Compound & Symmetry & System & Method & Remark & Result \\
\hline
RbKI2O6 & Pm & neutral O vacancy (3-fold site), 30-atom cell, from the pure elements & DFT-HSE06 & doubtful: two programs disagree under PBEsol & ΔEf 1.40 eV \\
FePtCu2 & P4mm & (110) face, 9.5 Å thick & DFT-r2SCAN & - & density of electronic states g(E) within roughly 0.2 eV on either side of the Fermi level 0.548 states/eV per atom; spin polarisation near the Fermi level -35.41 %; maximum spin magnetic moment on a single atom 3.251 μB \\